With GGA-PBEsol, we obtain for substitutional gold on the cobalt site (Au_Co) (next to 8 Co and 4 Ni) in Co₅Ni₄ (I4/mmm) (on 1 of 15 sublattice sites) an average DOS within approximately ±0.4 eV of the Fermi level of 1.078 states/eV per atom, a spin polarization around the Fermi energy of -61.32 % and a largest local magnetic moment (spin contribution) of 1.703 Bohr magnetons.
With HISS, we obtain for Sr₂RuH₆ (Fm3̄m) a calculated VBM–CBM gap of 4.3 eV.
With r²SCAN, we obtain for a Sr₃Au₂Sn₂(001) slab (C2/m) (film 15.1 angstroms in thickness) a surface energy of 0.7 J/m².
Calculations on a (110) thin film of MnNi₂Al₃ (~8 Å thick) with DFT-LDA yield a work function φ of 4.9 eV.
Calculations on substitutional scandium on the tin site (Sc_Sn) in CdGa₂SnAs₄ (I4̄2m) (on 1 of 5 sublattice sites) with GGA-PBEsol (remark: doubtful) yield a substitution energy of -0.7 eV.
Calculations on a Ni₈Cu(110) slab (I4/mmm) (film 10.4 angstroms in thickness) with r²SCAN yield an average DOS within approximately ±0.2 eV of the Fermi level of 1.185 states/eV per atom, a spin polarization around the Fermi energy of -77.20 % and a largest local magnetic moment (spin contribution) of 0.848 Bohr magnetons.
With r2SCAN+rVV10, we obtain for substitutional chromium on the manganese site (Cr_Mn) in Mn₂GeBr₆ (C2/m) (on 1 of 8 sublattice sites) a substitution energy of 0.9 eV.
Calculations on substitutional palladium on the germanium site (Pd_Ge) in Bi₄Ge₃O₁₂ (I4̄3d) (on 1 of 6 sublattice sites) with HSE (remark: doubtful: it includes the strain energy of another functional's geometry) yield a substitution energy of 7.2 eV.
With HSE06+D3(BJ), we obtain for a free-standing 2D crystal of HfVSe₃Te (Cm) (layer count 2) a calculated VBM–CBM gap of 0.0 eV.
Calculations on a (0001) thin film of VCo₃ (~14 Å thick) with optB88-vdW (remark: doubtful) yield a net magnetic moment μ of 0.3 Bohr magnetons per atom.
With GGA-PBEsol, we obtain for a Cd₄S₃Te(112̄0) slab (R3m) (film 8.5 angstroms in thickness) a surface energy of 0.3 J/m².
Calculations on a (001) thin film of LaZn₂In (with a thickness of about 8 Å, orientation given in the ordered crystal's own axes) with GGA-PBEsol yield a work function φ of 3.6 eV.
With GGA-PBEsol, we obtain for the neutral hydrogen interstitial (Hᵢ) in Ca₂Mg₅Y (I4/mmm) (calculated in a cell of 32 atoms) an average DOS within approximately ±0.4 eV of the Fermi level of 0.667 states/eV per atom.
With r²SCAN, we obtain for an YSc₈(110) slab (I4/mmm) (film 6.9 angstroms in thickness) a mean nearest-neighbour (NN) spacing of 3.173 angstrom, a vertical distance between the film's topmost and bottommost nuclei of 4.452 angstrom and a smallest interatomic separation of 3.144 angstrom.
With PET-MAD-S 1.6 (machine-learned potential), we obtain for LaPt₂ZnSi (P4/nmm) an average volume per atom of 19 Å3/atom.
Calculations on a neutral gallium vacancy (V_Ga) in MgPd₂Ga (P4/mmm) (calculated in a cell of 32 atoms) with BEEF-vdW yield an average DOS within approximately ±0.4 eV of the Fermi level of 0.386 states/eV per atom.
With SevenNet-l3i5 (machine-learned potential), we obtain for Pt₃Ti₂NiAl₉ (R3) a Hill shear modulus of 30.82 GPa, an E_Hill of 84.17 GPa, a maximum zone-centre vibrational frequency of the computational cell of 359.6 1/cm, an energy relative to the composition-weighted average of PtNiAl₃ and PtTiAl₃ in their P3m1 forms of 25.74 meV/atom, an isotropic Poisson ratio (VRH) of 0.365 and a longitudinal wave velocity of the polycrystalline aggregate of 4.695 km s⁻¹.
Calculations on substitutional nickel on the iron site (Ni_Fe) in Ba₃CaFe₂O₉ (P3̄m1) (on 1 of 6 sublattice sites) with PBEsol+DMFT yield a largest long-lived d-shell local moment in the paramagnetic state of 2.879 Bohr magnetons and a max. instantaneous d moment of 3.147 Bohr magnetons.
With HSE, we obtain for a Co₂Ni₂InSb(112̄0) slab (P6̄m2) (film 4.2 angstroms in thickness) (remark: not the ground state) a calculated VBM–CBM gap of 0.0 eV.
With HSEsol, we obtain for MgAu₆Ag (P6̄m2) an average DOS within approximately ±0.4 eV of the Fermi level of 0.255 states/eV per atom.
With r²SCAN, we obtain for P substituting for C in Hf4TiC2N3 (Immm) (1 in 6) a length of lattice vector a of 3.233 angstrom, a lattice parameter b of 4.578 angstrom, a c-axis lattice parameter of 16.15 angstrom, a mean dopant-site bond length (CN = 6) of 2.436 angstrom and a change in cell volume per atom of 3.048 %.
Calculations on BaPdAlSi2 (I-4m2) with r²SCAN yield a length of lattice vector a of 4.333 angstrom, a c-axis lattice parameter of 10.72 angstrom, a mass per unit volume of 5.394 g cm⁻³, a mean nearest-neighbour (NN) spacing of 2.719 angstrom and a smallest interatomic separation of 2.566 angstrom.
Calculations on Y2Sc2CSn2 (I4/mmm) with sX-LDA yield a calculated VBM–CBM gap of 0.0 eV.
Calculations on a zinc blende BePo(110) slab (film 6.2 angstroms in thickness) with HSE yield a calculated VBM–CBM gap of 1.5 eV.